Computed values

Compound & Space group & Case & Functional & Remark & Result \\
\hline
AlCoTi & #107 & -0.5% strain applied along the [001] axis & HISS & - & density of states within about 0.2 eV of the Fermi level 0.524 states/eV per atom; mean Fermi velocity 3.341 10⁵ m/s \\
LaPdGaSi & R3m & - & LDA & - & density of states within about 0.2 eV of the Fermi level 0.456 states/eV per atom; mean Fermi velocity 5.074 10⁵ m/s \\
WC-type niobium mononitride & - & under 7.5 GPa & r²SCAN+rVV10 & - & density of states within about 0.2 eV of the Fermi level 0.092 states/eV per atom \\
Pt$_6$TiZn & #123 & - & PBEsol & - & density of states within about 0.2 eV of the Fermi level 0.627 states/eV per atom; shear modulus (Hill average) 106.0 GPa; Young's modulus (Hill average) 279.6 GPa; elastic constant C11 363.1 GPa; elastic constant C12 202.8 GPa; elastic constant C13 205.2 GPa \\
TiTaGe$_2$Si$_2$ & #5 & cell parameters taken from ZrTiGe$_2$Si$_2$ & WC & - & density of states within about 0.2 eV of the Fermi level 0.348 states/eV per atom \\
NbTa$_2$AsB$_2$ & #38 & - & PBEsol & - & density of states within about 0.2 eV of the Fermi level 0.741 states/eV per atom \\
Ru$_2$CaP$_2$ & #139 & cell parameters taken from YbRu$_2$P$_2$ & r2SCAN & - & density of states within about 0.2 eV of the Fermi level 0.260 states/eV per atom \\
B3AlNSb3 & R3m & - & HSEsol & - & density of states within about 0.2 eV of the Fermi level 0.250 states/eV per atom \\
Ge$_4$Si$_3$C & #6 & -3.6% (100) biaxial strain & SG4 & - & density of states within about 0.2 eV of the Fermi level 0.214 states/eV per atom; energy relative to the unstrained cell 25.66 meV/atom; mean in-plane stress, positive in tension -5.980 GPa \\
Cu2HgPbS2Te2 & Fmm2 & - & PBEsol & - & density of states within about 0.2 eV of the Fermi level 0.441 states/eV per atom; shear modulus (Hill average) 14.26 GPa; Young's modulus (Hill average) 39.46 GPa; Poisson's ratio (Hill average) 0.384; longitudinal speed of sound in a polycrystal 3.318 km/s; transverse speed of sound in a polycrystal 1.439 km/s \\
PdTiZr & #129 & +1.6% (001) biaxial strain & optPBE-vdW & - & density of states within about 0.2 eV of the Fermi level 0.811 states/eV per atom; energy relative to the unstrained cell 2.241 meV/atom; mean in-plane stress, positive in tension 1.791 GPa \\
InAuBaGe$_2$ & #107 & - & LDA & - & density of states within about 0.2 eV of the Fermi level 0.355 states/eV per atom \\
CaScTaCu$_2$ & I$\bar{4}$m2 & - & WC & doubtful: it relaxed to a cell whose proportions differ from the given one's by over 8% & density of states within about 0.2 eV of the Fermi level 1.397 states/eV per atom \\
Ni$_3$MgS$_4$ & #215 & shear strain of +3% between the [001] and [110] directions & PBEsol & - & density of states within about 0.2 eV of the Fermi level 0.817 states/eV per atom; energy relative to the unstrained cell 1.007 meV/atom; shear stress 0.646 GPa \\
VZr$_2$HfN$_4$ & #139 & - & HSE06 & not the ground state & density of states within about 0.2 eV of the Fermi level 0.239 states/eV per atom; spin polarisation near the Fermi level 10.18 %; largest spin moment on one atom 2.089 μB \\
PdHf$_4$ & #139 & cell parameters taken from Ti$_4$Pd & PBEsol & - & density of states within about 0.2 eV of the Fermi level 0.790 states/eV per atom \\
In$_2$HfY$_2$ & #71 & - & TM & - & density of states within about 0.2 eV of the Fermi level 1.131 states/eV per atom \\
Al$_7$Pt & #2 & - & HISS & - & density of states within about 0.2 eV of the Fermi level 0.268 states/eV per atom \\
ZnIrLa & #187 & - & LAK & - & density of states within about 0.2 eV of the Fermi level 0.456 states/eV per atom; mean Fermi velocity 4.444 10⁵ m/s \\
Ir$_2$CaSrSi$_2$ & #99 & - & rev-vdW-DF2 & - & density of states within about 0.2 eV of the Fermi level 0.564 states/eV per atom \\
ZnSc$_3$O & #221 & - & r²SCAN+rVV10 & - & density of states within about 0.2 eV of the Fermi level 0.417 states/eV per atom; Drude plasma energy (mean over directions) 3.048 eV; resistivity times mean free path, ρλ (mean over directions) 19.65 10⁻¹⁶ Ω m² \\
AgNiHf & #107 & - & LAK & - & density of states within about 0.2 eV of the Fermi level 0.310 states/eV per atom; mean Fermi velocity 5.563 10⁵ m/s \\
GaCuAuMg & #216 & - & HSE12s & - & density of states within about 0.2 eV of the Fermi level 0.177 states/eV per atom; mean Fermi velocity 15.67 10⁵ m/s; shear modulus (Hill average) 25.77 GPa; Young's modulus (Hill average) 70.82 GPa; elastic constant C11 104.2 GPa; elastic constant C12 88.32 GPa \\
L10 CuAu & - & ε = +2% along [100], all other strain components zero & r2SCAN & - & density of states within about 0.2 eV of the Fermi level 0.276 states/eV per atom; mean Fermi velocity 10.17 10⁵ m/s; uniaxial stress, positive in tension 3.002 GPa \\